{"compound": "glassy phosphosilicate network of composition Si₃₂P₄O₇₄ with 0.125 P atoms per Si", "system": "one Ar atom, solute at rest in its lowest-energy site in one amorphous cell, centred 3.13 Å from the nearest atom of the solute-free host, minimum solute–host separation r(Ar–O) = 3.17 Å", "method": "r²SCAN+rVV10", "remark": "the glass is a bond-switching model", "Bader atomic charge Q(Ar) [e]": 0.00, "maximum atomic displacement of the glass [angstrom]": 0.08, "distortion energy of the glass matrix [eV]": 0.00}
{"compound": "amorphous SiC:H dielectric whose H atomic fraction is 42% (represented by Si₄₀C₄₄H₆₀)", "system": "one Ar atom, solute at rest in its lowest-energy site in one amorphous cell, centred 2.14 Å from the nearest atom of the solute-free host, minimum solute–host separation r(Ar–H) = 2.22 Å", "method": "r²SCAN+rVV10", "remark": "the glass is a bond-switching model", "Bader atomic charge Q(Ar) [e]": -0.02, "maximum atomic displacement of the glass [angstrom]": 0.24, "distortion energy of the glass matrix [eV]": 0.12}
{"compound": "Si₄O₅N₂ (amorphous)", "system": "one Ar atom, solute at rest in its lowest-energy site in one amorphous cell, centred 2.71 Å from the nearest atom of the solute-free host, minimum solute–host separation r(Ar–O) = 2.85 Å", "method": "r²SCAN+rVV10", "remark": "a learned potential made the glass", "Bader atomic charge Q(Ar) [e]": 0.00, "maximum atomic displacement of the glass [angstrom]": 0.15, "distortion energy of the glass matrix [eV]": 0.05}
{"compound": "amorphous SiCN:H with a hydrogen content of 39 at.% (simulation cell Si₃₆N₂₂C₂₈H₅₄)", "system": "one Ar atom, saddle point at a single cell's diffusion bottleneck, whose center is 2.05 Å from the closest atom of the guest-free glass, closest contact d(Ar–H) = 2.21 Å", "method": "r²SCAN+rVV10", "remark": "the glass is a bond-switching model", "Bader atomic charge Q(Ar) [e]": -0.02, "maximum atomic displacement of the glass [angstrom]": 0.54, "distortion energy of the glass matrix [eV]": 0.19}
{"compound": "organosilicate glass (SiCOH) with one methyl group to each Si (modelled as Si22C22O33H66)", "system": "one Ar atom, at one cell's lowest site, centred 2.66 Å from the nearest atom of the undisturbed glass, closest contact Ar to H 2.77 Å, at rest", "method": "r²SCAN+rVV10", "remark": "the glass is a bond-switching model", "Bader atomic charge Q(Ar) [e]": -0.01, "maximum atomic displacement of the glass [angstrom]": 0.24, "distortion energy of the glass matrix [eV]": 0.01}
{"compound": "Si₄₂C₁₀O₆₄ model of amorphous silicon oxycarbide containing 9 at.% carbon and no hydrogen", "system": "one Ar atom, TS at one cell's bottleneck, 12 Si/1 C/11 O ring, center 2.79 Å from nearest undisplaced glass atom, min. contact Ar–O 2.88 Å", "method": "r²SCAN+rVV10", "remark": "the glass is a bond-switching model; the top is approximate, as no saddle converged", "Bader atomic charge Q(Ar) [e]": 0.00, "maximum atomic displacement of the glass [angstrom]": 0.08, "distortion energy of the glass matrix [eV]": 0.02}
{"compound": "Ta₂O₅ (amorphous)", "system": "one Ar atom, saddle point at a single cell's diffusion bottleneck, whose center is 1.24 Å from the closest atom of the guest-free glass, closest contact d(Ar–O) = 2.64 Å", "method": "r²SCAN+rVV10", "remark": "a learned potential made the glass; bonds of the glass change; one of the path's saddles is unconfirmed, so the barrier may be too low", "Bader atomic charge Q(Ar) [e]": 0.00, "maximum atomic displacement of the glass [angstrom]": 1.62, "distortion energy of the glass matrix [eV]": 3.08}
{"compound": "hydrogenated amorphous silicon carbonitride (SiCN:H) with 21% H (modelled as Si46N32C26H28)", "system": "one Ar atom, at one cell's bottleneck, in a ring of 6 Si, 3 C and 3 N atoms, centred 1.29 Å from the nearest atom of the undisturbed glass, closest contact Ar to H 1.98 Å, at the transition state", "method": "r²SCAN+rVV10", "remark": "the glass is a bond-switching model", "Bader atomic charge Q(Ar) [e]": -0.06, "maximum atomic displacement of the glass [angstrom]": 2.60, "distortion energy of the glass matrix [eV]": 2.59}